First-principles data

Calculations on hexagonal PaCo₃B₂ (P6/mmm) with r²SCAN yield a bulk modulus of 252 GPa. With r²SCAN, we obtain for Chevrel-phase LaMo₆Se₈ a bulk modulus of 74 GPa. With r²SCAN+rVV10, we obtain for hexagonal CsMo₃₅Sb₁₄P₂₈ (P-6) a bulk modulus of 47 GPa. Calculations on monoclinic Cs₂MgSnS₄ (C2) with r²SCAN+rVV10 yield a bulk modulus of 16 GPa. Calculations on hexagonal ThPt₃Be₂ (P6/mmm) with r²SCAN yield a bulk modulus of 186 GPa. With r²SCAN+U+rVV10, we obtain for monoclinic MnC₂H₃PO₆·2H₂O (P2₁/c) a bulk modulus of 43 GPa. Calculations on Cs2RbAl2AsSe3 (Pnma) with r²SCAN+rVV10 yield a bulk modulus of 22 GPa. With r²SCAN, we obtain for C14 Nb₂Ni₃Si a bulk modulus of 223 GPa. With r²SCAN, we obtain for Mo2Ge3Si (P4mm) a bulk modulus of 186 GPa. With r²SCAN, we obtain for monoclinic Ag₄TeO₅ (C2/c) a bulk modulus of 66 GPa. With r²SCAN+U, we obtain for monoclinic Cu₂NiO₄ (C2/c) a bulk modulus of 148 GPa. Calculations on rhombohedral Sc₃Ti₄MoN₈ (R-3m) with r²SCAN yield a bulk modulus of 261 GPa.